HSE06 run on Mg₂RhAl₃ (P6₃/mmc, no. 194), (10-10)-oriented surface, 4.5 Å thick finished: calculated bandgap energy = 0.00 eV
PET-MAD-S 1.6 (machine-learned potential) run on ScAgGa (P6₃/mmc, no. 194) finished: formation enthalpy = -0.48 eV per atom
HSE06 run on Ca₄Pt₃ (R-3m, no. 166) finished: DOS near EF (about ±0.2 eV) = 0.329 states/eV per atom
HSE06 run on Co₅Pt₆Cu, (010) surface slab, approximately 11 Å in thickness, {110}-oriented with respect to the parent tetragonal axes (remark: doubtful: the cells may be in different spin or electronic states, so their differences needn't come from the stated change) finished: DOS near EF (about ±0.2 eV) = 0.308 states/eV per atom, spin polarization ratio near the Fermi energy = -27.04 %, largest local magnetic moment (spin contribution) = 2.589 μB
HSE06 run on Y₃HfNi₈ (R3m, no. 160), point defect Va_{Y}× (next to 3 Hf, 12 Ni and 1 Y), 36-atom supercell, elemental reference states (remark: doubtful: it includes the strain energy of another functional's geometry) finished: energy of formation = -0.65 eV
rev-vdW-DF2 run on YPd₂Sn₂ (P4/nmm, no. 129), (100)-oriented surface, 8.8 Å thick (remark: doubtful: it includes the strain energy of another functional's geometry) finished: surface energy = 0.93 J/m^2
HSE03 run on TaCu (P4/nmm, no. 129), (001)-oriented surface, 15.1 Å thick (remark: doubtful: it includes the strain energy of another functional's geometry) finished: surface energy = 3.48 J/m^2
HSE06 run on CoI3 (C2/m), sheet, 3 layers finished: valence band maximum below the vacuum level = 6.02 eV
LDA run on Ir2PbGe (Pmc21) finished: formation enthalpy = 0.08 eV per atom
HSE06 run on Rb₃RhF₆ (P-1, no. 2), point defect Va_{Rb}× (6-fold site), 30 atoms/cell finished: calculated largest spacing between adjacent energy levels near the Fermi level = 3.678 eV, calculated E_LUMO − E_HOMO = 0.032 eV, net spin magnetic moment per cell = 1 μB, largest local magnetic moment (spin contribution) = 0.304 μB
WC run on InGa₅P₆ (Pmm2, no. 25), point defect Va_{Ga}× (site 2 of 3), 24-atom supercell, elemental reference states (remark: doubtful: it includes the strain energy of another functional's geometry) finished: energy of formation = 4.04 eV
PBEsol run on BaPbTiSnO₆ (Pmmm, no. 47) finished: ε∞ (isotropic average) = 6.201, long-wavelength refractive index n∞ averaged over polarisation directions = 2.490
SevenNet-0 (machine-learned potential) run on W2B (I4/mcm), (101) surface, 7.2 Å film finished: surface energy = 3.39 J/m^2
PBEsol run on Hg₃AsS₄Br (P6₃mc, no. 186), point defect Tl_{Hg}, 1 out of 12 finished: substitution energy = 0.42 eV
PBEsol run on VPd2Au (R3m) finished: incompressibility = 194 GPa
PBEsol run on TaVGe (P-62m, no. 189), point defect Sn_{V}, 1 out of 9 finished: substitution energy = 2.10 eV